Calculated properties

Crystal; Space group; System; Functional; Remark; Result
Mo4W3Al; Pmmm, No. 47; -; DFT-PBEsol; -; phonon-limited resistivity at 300 K 25 μΩ cm
CaIn2O4; Fd-3m, No. 227; (001) biaxial strain, ε = -1.2%; hybrid DFT (HSE06); -; "density 5.611 g/cm³; mean distance to the nearest neighbour 2.189 Å; shortest distance from Ca to its first shell of neighbours 2.228 Å; longest distance from Ca to its first shell of neighbours 2.228 Å; strain normal to the (001) plane 1.662 %"
ZnRh2NiC; P4/mmm, No. 123; -; SCAN+rVV10; -; density of states within about 0.2 eV of the Fermi level 0.233 states/eV per atom
Sr8BaLaZn2; I4/mmm; -; DFT-PBEsol; -; volume 42 Å³/atom
Ag2Au; I4/mmm, No. 139; (001) biaxial strain, ε = +3%; hybrid DFT (HSE06); -; calculated band gap 0.0 eV
Zr2Ag3; P4/nmm, No. 129; -; DFT-PBEsol; without LO-TO splitting; top optical phonon 219 cm-1
In2GaAlP4; Pm, No. 6; -; LAK; -; energy of formation -0.5 eV/atom
KRhSe2; R-3m, No. 166; -; r²SCAN-L; -; mean electron mass 0.36 m_e
Ta4W4CuRu; Cmmm, No. 65; -; MACE-MPA-0 (machine-learned potential); -; bulk modulus 263 GPa
Mg2SeTe; P3m1, No. 156; biaxially strained by -1.5% in the (0001) plane, cell otherwise fixed; DFT (LDA); -; "energy relative to the unstrained cell 4.285 meV/atom; mean in-plane stress, positive in tension -1.589 GPa"
BaSrCa2O2Te2; P3m1, No. 156; biaxially strained by +3.6% in the (0001) plane, cell otherwise fixed; hybrid DFT (HSE06); -; calculated smallest direct gap 2.858 eV
Cd2HgSe3; Imm2, No. 44; -; DFT-PBEsol; -; calculated band gap 0.0 eV